Compound, Space group, Case, Method, Result
La₂NiO₆Pt, "P2₁/c, #14", (011) facet, r2SCAN, surface energy γ 1.40 J/m²
Se₂Zr, "I4₁/amd, #141", (112) facet, r2SCAN, surface energy γ 0.36 J/m²
alpha-AsRh₂, -, (111) facet, r2SCAN, surface energy γ 1.56 J/m²
CoIr₃, "Pm-3m, #221", -, r2SCAN, max. atomic moment 2.04 Bohr magnetons; net magnetization 0.00 T; abs(P(EF)) 0.00 %; ferromagnetic stabilization energy relative to the lowest competing magnetic order -56 meV per magnetic atom
O₂SeTm₂, "P-3m1, #164", -, r2SCAN, shear modulus G 75 GPa; Young's modulus E 188 GPa
GePt₄, "I4/m, #87", (101) facet, r2SCAN, surface energy γ 1.05 J/m²
Al4B6O15, R3, -, r2SCAN, optical dielectric constant calculated with r2SCAN 2.59
Ba3Pt2O7, Cc, -, r2SCAN, bulk modulus B0 81 GPa